DFT results

With PBE, we obtain for C4Nb3Zr [R-3m, rhombohedral] a lattice constant a of 3.206 Å, a lattice constant c of 31.44 Å, a density of 7.439 g/cm³, a mean distance to the nearest neighbour of 2.259 Å, a shortest distance from Nb to its first shell of neighbours of 2.249 Å and a longest distance from Nb to its first shell of neighbours of 2.252 Å.